{"formula": "glassy Al27.8Zr11.5Hf3.4O28.6N28.6", "xc": "r2SCAN meta-GGA", "remark": "a learned potential made the glass", "static dielectric constant ε_0": 15.3}
{"formula": "amorphous Ti59Ta36Hf5 oxide", "xc": "r2SCAN with HSE06's shift", "remark": "a learned potential made the glass", "computed Tauc band gap [eV]": 4.18, "refractive index at a wavelength of 633 nm": 2.301}